First-principles data

Heusler LiPd<sub>2</sub>Ge (Fm-3m, no. 225), neutral V<sub>Pd</sub> center, 32-site supercell, all Δμ = 0 relative to the elemental phases
functional: DFT-PBEsol
formation energy: 0.78 eV

Si3GeO8 (Cmmm), Bi substituting for Si (site 2 of 2), 1 in 6
functional: DFT-r2SCAN
remark: doubtful
substitution energy: 8.66 eV